formula & space group & functional & remark & formation energy [eV/atom] & measured \\
\hline
tetragonal Ag-Cu-Au compound Ag$_{2}$CuAu$_{2}$ & I4mm & r2SCAN & - & -0.01 & - \\
monoclinic MoOF$_{4}$ & C2/c & HSE06 & doubtful: it includes the strain energy of another functional's geometry & -2.45 & MoOF4 (P21/c): formation enthalpy -1380 kJ/mol \\
trigonal magnesium tin telluride (Mg$_{2}$SnTe$_{3}$) & P$\bar{3}$m1 & LDA & - & -0.64 & - \\
orthorhombic niobium tungsten rhenium sulfide (Nb$_{2}$WReS$_{8}$) & Amm2 & PET-OMat-S (machine-learned potential) & doubtful: it includes the strain energy of another functional's geometry & -0.84 & - \\
cubic scandium sulfide (Sc$_{3}$S$_{4}$) & I$\bar{4}$3d & r2SCAN & doubtful: it includes the strain energy of another functional's geometry & -2.00 & - \\
tetragonal Y-Au-Pt compound Y$_{2}$AuPt$_{3}$ & P4mm & r2SCAN & - & -0.98 & - \\
tetragonal Ni-Pt-Cu compound Ni$_{4}$Pt$_{5}$Cu & P4/mmm & HSE06 & doubtful: it includes the strain energy of another functional's geometry & -0.32 & - \\
monoclinic SrCo$_{2}$GeP & Cm & PBEsol & - & -0.69 & - \\
LiH3NBr & P21 & PBEsol & - & -0.87 & - \\
tetragonal neptunium gold silicide (NpAu$_{2}$Si$_{2}$) & I4/mmm & MACE-MPA-0 (machine-learned potential) & - & -0.21 & - \\
trigonal Ca$_{6}$SO$_{2}$Br$_{6}$ & P$\bar{3}$1m & HSE06+D3(BJ) & - & -2.52 & - \\
Zr3TaIn2C2 & P3m1 & PBEsol & - & -0.71 & - \\
monoclinic Ti$_{4}$Si$_{2}$SnPb & P2/m & r2SCAN & - & -0.29 & - \\
orthorhombic MgAsP & Pna2$_{1}$ & r2SCAN & - & -0.42 & - \\
tetragonal Ti-Ag-Au-In compound Ti$_{8}$AgAuIn$_{6}$ & I4/mmm & MACE-MPA-0 (machine-learned potential) & - & -0.16 & - \\
AlB3N3As & Pm & PET-OMAD-S (machine-learned potential) & doubtful: it includes the strain energy of another functional's geometry & -0.62 & - \\
C4S6 & P21/c & PBEsol+D3(BJ) & doubtful: it includes the strain energy of another functional's geometry & 0.22 & - \\
tetragonal calcium lutetium cobalt phosphide (Ca$_{2}$LuCo$_{7}$P$_{3}$) & I$\bar{4}$m2 & PBEsol & - & -0.48 & - \\
orthorhombic Mn-Re-Pt-Ni compound MnRePt$_{6}$Ni & Fmm2 & PBEsol & doubtful & -0.17 & - \\
Bi2AlS4I & C2/m & BLYP & doubtful: it includes the strain energy of another functional's geometry & -0.55 & - \\
Rb2CaMgSb2 & P-4m2 & r2SCAN & - & -0.86 & - \\
BaTeSe2 & P4mm & RPA@r2SCAN & doubtful: it includes the strain energy of another functional's geometry & -1.17 & - \\
CoNi3PtGe & P3m1 & PBEsol & - & -0.12 & - \\
ZnY2GeN4 & I-42m & LDA & - & -1.15 & - \\